First-principles data

With r²SCAN+rVV10, we obtain for Ac2O2Se in P6_3/mmc an elastic shear modulus of 45 GPa and a Young's modulus of 117 GPa.
With DFT-r2SCAN, we obtain for Fe2Si in P-3m1 a density of 7.33 g/cm^3, an E_coh of 4.87 eV per atom and a D(EF) of 0.266 per eV per atom. In experiments on Fe2Si (phase not stated), the density is 7 g/cm³.
With DFT-r2SCAN, we obtain for SrCaMoO5 in C2 a density of 4.84 g/cm^3, a decomposition energy (negative if stable) of 68 meV per atom and an E_coh of 5.78 eV per atom.
With DFT-r2SCAN, we obtain for BaGa2MoS6 in P1 a density of 3.70 g/cm^3, a decomposition energy (negative if stable) of 53 meV per atom and an E_coh of 4.33 eV per atom.
With r²SCAN+U, we obtain for Ba2MnF7 in Cc an average volume per atom of 15.5 Å³ per atom.
With r²SCAN+rVV10, we obtain for a (11-20) slab of InAlTe2 in R3m a surface energy γ of 0.64 J/m2.
With DFT-r2SCAN, we obtain for Y2PtO5 in P2_1/c an average volume per atom of 12.6 Å³ per atom.
Calculations on RuV2O5 in C2/c with r²SCAN+U yield a density of 5.65 g/cm^3, a decomposition energy (negative if stable) of 40 meV per atom and a D(EF) of 0.37 per eV per atom.
With DFT-r2SCAN, we obtain for the (20-21) surface of Sc2BiTe in P63/mmc a surface energy γ of 0.77 J/m2.
With DFT-r2SCAN, we obtain for Ca7Ni13 in Pmna (remark: the magnetic order is undecided) a net spin moment of 0.10 μ_B/atom.
Calculations on Y2MgO4 in C2/m with DFT-r2SCAN yield an average volume per atom of 13.1 Å³ per atom.
Calculations on CrGe4 in C2 with DFT-r2SCAN yield a density of 6.18 g/cm^3, an E_coh of 3.54 eV per atom and a D(EF) of 0.342 per eV per atom.
Calculations on TbMn4Fe8 in Fmm2 with DFT-r2SCAN (remark: 4f levels left out) yield a theoretical VBM–CBM gap of 0.00 eV.
With DFT-r2SCAN, we obtain for Rb4NaGeO3(NH)(NH2) in P-1 a B0 of 22 GPa.
With DFT-r2SCAN, we obtain for a (001) slab of LaBiOSeS in P4/nmm a VBM depth below vacuum of 5.33 eV.
Calculations on YScV2Ge2 in P4/nmm with DFT-r2SCAN yield an average volume per atom of 19.1 Å³ per atom.
Calculations on PtGa2SiS6 in Pmn21 with r²SCAN+rVV10 yield an average volume per atom of 21.9 Å³ per atom.
With DFT-r2SCAN, we obtain for Fe3Co4B3 in P6_3mc a net spin moment of 1.24 μ_B/atom.
With PBEsol+DMFT at 600 K with a fixed double counting, paramagnetic, we obtain for Mn2TiGe in Fm-3m (double counting: fixed, bands: pbesol, kelvin: 600) a DMFT gap in the paramagnetic phase of 0.0 eV, a DMFT mass enhancement of 2.70, a γ per formula unit (DMFT) of 35.6 mJ/(mol K²), a largest long-lived local moment along one axis in paramagnetic DMFT of 1.40 μB and a highest DMFT-calculated instantaneous local moment along the quantization axis of 2.40 μB.
Calculations on NbMnSi in P-62m with DFT-PBEsol yield a B0 of 207 GPa.
Calculations on Nb2VO4 in Pbcn with r²SCAN+U yield a net spin moment of 0.00 μ_B/atom.
Calculations on NaSrBiSe3 in C2/m with DFT-r2SCAN yield an enthalpy of formation of -1.35 eV per atom.
Calculations on AlPO4 in P6_422 with a fit to the RPA's screening (on r²SCAN's bands) yield a screening wave vector of 1.35 Å⁻¹.
Calculations on BaMg3O4 in Aem2 with DFT-r2SCAN yield a density of 4.52 g/cm^3, a decomposition energy (negative if stable) of 42 meV per atom and an E_coh of 5.19 eV per atom.
With DFT-r2SCAN, we obtain for WGa in C2/m an average volume per atom of 18.1 Å³ per atom.
Calculations on Ir2WTe6 in P2_1/m with r²SCAN+rVV10 yield an enthalpy of formation of -0.17 eV per atom.
With DFT-r2SCAN, we obtain for ZnHfO3 in Pc a density of 8.44 g/cm^3, a decomposition energy (negative if stable) of 31 meV per atom and an E_coh of 6.18 eV per atom.
With r²SCAN+U, we obtain for CaTiP2O6 in P2_1 a density of 3.15 g/cm^3 and a decomposition energy (negative if stable) of 98 meV per atom.
Calculations on Hf2TiN in Immm with DFT-r2SCAN yield an elastic shear modulus of 90 GPa and a Young's modulus of 229 GPa.
With DFT-r2SCAN, we obtain for Si7C in P-43m an average volume per atom of 17.3 Å³ per atom.
With DFT-r2SCAN, we obtain for LiV3Rh4Sb3Te in P-43m a density of 7.96 g/cm^3, a decomposition energy (negative if stable) of 88 meV per atom, an E_coh of 4.43 eV per atom and a D(EF) of 0.21 per eV per atom.
With DFT-r2SCAN, we obtain for a (101) slab of Ba3Ta4ReO15 in P4/mbm a surface energy γ of 1.21 J/m2.